Simulation summary

Compound & Symmetry & System & Theory & Remark & Result \\
\hline
beta-Ga$_{2}$O$_{3}$ & #12 & substitutional iron on the gallium site neighboring the lithium interstitial (Fe$_\text{Ga}$–Li$_\text{i}$), charge +1, spin 5/2, on the Ga site with 6 O at a mean 2.00 Å, about C1 symmetry, nucleus: O with 3 Ga at 1.87 to 2.08 Å and 1 Fe at 2.11 Å, 2.11 Å from the atom with the most spin & r2SCAN on HSE06 geometries & in a test radical the isotropic part was over 25% off the all-electron value & ¹⁷O isotropic hyperfine coupling constant -11.3 MHz; anisotropic ¹⁷O hyperfine coupling constant b (A∥ = a + 2b) -2.98 MHz \\
sapphire (Al$_{2}$O$_{3}$) & - & substitutional rhodium on the aluminum site (Rh$_\text{Al}$), charge -1, spin 1/2, about C1 symmetry, nucleus: O with 3 Al at 1.78 to 1.93 Å and 1 Rh at 2.21 Å, 2.21 Å from the atom with the most spin & PBEsol on HSE06 geometries & - & ¹⁷O isotropic hyperfine coupling constant -81.0 MHz; anisotropic ¹⁷O hyperfine coupling constant b (A∥ = a + 2b) -17.5 MHz; quadrupolar coupling constant χ of oxygen-17 2.07 MHz; spin density integrated over the atom's Voronoi cell 0.110 electrons \\
monoclinic HfO$_{2}$ & #14 & substitutional strontium on the hafnium site neighboring substitutional tungsten on the hafnium site (Sr$_\text{Hf}$–W$_\text{Hf}$), charge +1, spin 1/2, about C1 symmetry, nucleus: O with 1 O at 2.07 Å and 4 Hf at 2.21 to 2.49 Å, 2.07 Å from the atom with the most spin & r2SCAN on HSE06 geometries & this charge is never the stable one; in a test radical the isotropic part was over 25% off the all-electron value & ¹⁷O isotropic hyperfine coupling constant -100 MHz; anisotropic ¹⁷O hyperfine coupling constant b (A∥ = a + 2b) -70.7 MHz \\
zircon-type ZrSiO$_{4}$ & - & oxygen divacancy (V$_\text{O}$–V$_\text{O}$), charge +1, spin 1/2, about C2v symmetry, nucleus: O with 1 Si at 1.65 Å and 2 Zr at 2.12 to 2.25 Å, 3.85 Å from the atom with the most spin, mean of 2 alike & r2SCAN on HSE06 geometries & in a test radical the isotropic part was over 25% off the all-electron value & ¹⁷O isotropic hyperfine coupling constant -3.41 MHz; anisotropic ¹⁷O hyperfine coupling constant b (A∥ = a + 2b) -1.49 MHz \\
α-quartz GeO$_{2}$ & - & substitutional aluminum on the germanium site neighboring substitutional yttrium on the germanium site (Al$_\text{Ge}$–Y$_\text{Ge}$), charge -1, spin 1/2, about C1 symmetry, nucleus: O with 1 Al at 1.81 Å and 1 Y at 2.22 Å, with the most spin & r2SCAN on HSE06 geometries & in a test radical the isotropic part was over 25% off the all-electron value & ¹⁷O isotropic hyperfine coupling constant -87.7 MHz; anisotropic ¹⁷O hyperfine coupling constant b (A∥ = a + 2b) -122 MHz \\
HfSiO$_{4}$ & #141 & substitutional lanthanum on the hafnium site neighboring antisite silicon on the hafnium sublattice (La$_\text{Hf}$–Si$_\text{Hf}$), charge -2, spin 1/2, about C1 symmetry, nucleus: O with 1 Si at 1.63 Å and 1 Hf at 2.09 Å, 2.2 Å from the atom with the most spin & DD-PBE0 on HSE06 geometries & - & ¹⁷O isotropic hyperfine coupling constant -43.7 MHz; anisotropic ¹⁷O hyperfine coupling constant b (A∥ = a + 2b) -8.32 MHz; spin density integrated over the atom's Voronoi cell 0.056 electrons \\
monoclinic ZrO$_{2}$ & - & substitutional germanium on the zirconium site neighboring substitutional silicon on the zirconium site (Ge$_\text{Zr}$–Si$_\text{Zr}$), charge -1, spin 1/2, about C1 symmetry, nucleus: O with 1 Ge at 1.85 Å and 2 Zr at 2.07 to 2.17 Å, 1.85 Å from the atom with the most spin & DD-PBE0 on HSE06 geometries & this charge is never the stable one & ¹⁷O isotropic hyperfine coupling constant -51.7 MHz; anisotropic ¹⁷O hyperfine coupling constant b (A∥ = a + 2b) -14.6 MHz; quadrupolar coupling constant χ of oxygen-17 -3.75 MHz; spin density integrated over the atom's Voronoi cell 0.086 electrons \\
ordered Hf$_{0.5}$Zr$_{0.5}$O$_{2}$ & #7 & substitutional lanthanum on the zirconium site neighboring the hydrogen interstitial (La$_\text{Zr}$–H$_\text{i}$), polar orthorhombic phase, Hf and Zr in alternate (001) planes, charge +1, spin 1/2, about C1 symmetry, nucleus: O with 1 O at 2.07 Å, 1 Hf at 2.08 Å, 1 Zr at 2.12 Å and 1 La at 2.31 Å, with the most spin & HSE06 & a lower, rearranged state exists & ¹⁷O isotropic hyperfine coupling constant -60.8 MHz; anisotropic ¹⁷O hyperfine coupling constant b (A∥ = a + 2b) -86.0 MHz; quadrupolar coupling constant χ of oxygen-17 -8.89 MHz; asymmetry of the EFG tensor 0.40; spin density integrated over the atom's Voronoi cell 0.522 electrons; integrated s spin density inside the atomic PAW sphere 0.011 electrons \\
α-quartz SiO$_{2}$ & #154 & substitutional zirconium on the silicon site neighboring the copper interstitial (Zr$_\text{Si}$–Cu$_\text{i}$), charge 0, spin 1/2, about C1 symmetry, nucleus: O with 2 Si at 1.63 to 1.64 Å and 1 Cu at 2.13 Å, 2.13 Å from the atom with the most spin & PBEsol on HSE06 geometries & this charge is never the stable one & ¹⁷O isotropic hyperfine coupling constant -38.2 MHz; anisotropic ¹⁷O hyperfine coupling constant b (A∥ = a + 2b) -2.65 MHz; quadrupolar coupling constant χ of oxygen-17 -4.80 MHz; spin density integrated over the atom's Voronoi cell 0.025 electrons \\
rutile (TiO$_{2}$) & - & substitutional platinum on the titanium site (Pt$_\text{Ti}$), charge +2, spin 1, about C1 symmetry, nucleus: O with 3 Ti at 1.91 to 2.00 Å, 2.76 Å from the atom with the most spin & DD-PBE0 on HSE06 geometries & - & ¹⁷O isotropic hyperfine coupling constant -2.12 MHz; anisotropic ¹⁷O hyperfine coupling constant b (A∥ = a + 2b) -1.54 MHz; quadrupolar coupling constant χ of oxygen-17 1.58 MHz; spin density integrated over the atom's Voronoi cell 0.024 electrons \\
cubic Y$_{2}$O$_{3}$ & #206 & substitutional germanium on the yttrium site neighboring substitutional germanium on the yttrium site (Ge$_\text{Y}$–Ge$_\text{Y}$), charge -1, spin 1/2, on the Y site with 6 O at a mean 2.28 Å and the Y site with 6 O at a mean 2.28 Å, about C1 symmetry, nucleus: O with 3 Y at 2.15 to 2.24 Å, 2.86 Å from the atom with the most spin & DD-PBE0 on HSE06 geometries & this charge is never the stable one & ¹⁷O isotropic hyperfine coupling constant -56.5 MHz; anisotropic ¹⁷O hyperfine coupling constant b (A∥ = a + 2b) -13.7 MHz; quadrupolar coupling constant χ of oxygen-17 -1.88 MHz; spin density integrated over the atom's Voronoi cell 0.101 electrons \\
A-La$_{2}$O$_{3}$ & - & substitutional aluminum on the lanthanum site neighboring substitutional fluorine on the oxygen site (Al$_\text{La}$–F$_\text{O}$), charge 0, spin 1/2, on the O site with 6 La at a mean 2.73 Å, about C1 symmetry, nucleus: O with 4 La at 2.33 to 2.39 Å, 2.39 Å from the atom with the most spin & PBEsol on HSE06 geometries & the cell is far too small for this state & ¹⁷O isotropic hyperfine coupling constant -0.03 MHz; anisotropic ¹⁷O hyperfine coupling constant b (A∥ = a + 2b) -2.99 MHz; quadrupolar coupling constant χ of oxygen-17 0.74 MHz; spin density integrated over the atom's Voronoi cell 0.063 electrons \\